Calculated properties

r2SCAN+rVV10 predicts that the etch step *OH + *OH → *O + H2O(g) (H2O forming from OH and a neighbouring OH; once the site has reacted with 2 HCl) on (110)-oriented RuO2 with a clean surface (surface unit cell of 1.18 nm²) (remark: not checked against measurements; r2SCAN+rVV10's magnetism here may be an artefact; the initial surface may have a lower form) has a reaction energy (to the separated products) of 3.18 eV and a reaction energy (to the adsorbed products, before desorption) of 1.03 eV. optB88-vdW//rev-vdW-DF2 predicts that the cleavage of one H atom from adsorbed CHC to form C2* and H* on the Sc/Si termination of ScSi(010) (axes chosen so that c < a < b) (remark: not checked against measurements) has a reaction energy (each species adsorbed separately) of -0.19 eV. rev-vdW-DF2 predicts that the reaction Mo((CH3)3CN)2(N(CH3)2)2* + H* → Mo((CH3)3CN)2(N(CH3)2)* + HN(CH3)2* on Mo/Si-terminated tetragonal MoSi2(110) (remark: this method puts whole depositions too far uphill) has a reaction energy (each species adsorbed separately) of -1.35 eV. RPBE//rev-vdW-DF2 gives the reaction CHCCHCHCHO* + O* → CHCCHCHCO* + OH* on Pt(111) (remark: not checked against measurements) a reaction energy (each species adsorbed separately) of -0.92 eV.